[optB86b-vdW] monoclinic MgCd2SSe2 in Cm: hole effective mass (harmonic mean over directions) = 0.331 m0
[BEEF-vdW] trigonal WMo3S7Te in P3m1: hole effective mass (harmonic mean over directions) = 1.278 m0
[DFT-r2SCAN] AgCd2AlS4 in Aem2 (remark: doubtful): hole effective mass (harmonic mean over directions) = 0.840 m0
[BLYP] triclinic Mg4ZnSSe4 in P1: hole effective mass (harmonic mean over directions) = 0.519 m0